DFT results

[PBEsol] ordered MnMo0.5W0.5PtNi in Fmmm, #69 (remark: doubtful): mean separation ⟨d⟩ between tungsten and its 12 closest neighbors = 2.635 angstrom